Computed values

orthorhombic TiNiGe (space group Pnma), +2% uniaxial deformation along [010]
functional: vdW-DF2
lowest ω<sub>opt</sub>(Γ) (< 0 if imaginary): 80.55 cm-1

tetragonal KHI<sub>2</sub> (space group I4/mcm), biaxial ε<sub>∥</sub> = +3%, (001) plane
functional: DFT-HSE06
lowest ω<sub>opt</sub>(Γ) (< 0 if imaginary): 23.98 cm-1

hexagonal TaTe<sub>2</sub> (tantalum(IV) telluride) (space group P6<sub>3</sub>/mmc), keeping the VTe<sub>2</sub> lattice
functional: rVV10
lowest ω<sub>opt</sub>(Γ) (< 0 if imaginary): 25.54 cm-1

tetragonal Zr<sub>2</sub>VRh (space group P4/mmm), keeping the Ta<sub>2</sub>VRh lattice
functional: DFT-HSE06
lowest ω<sub>opt</sub>(Γ) (< 0 if imaginary): 138.1 cm-1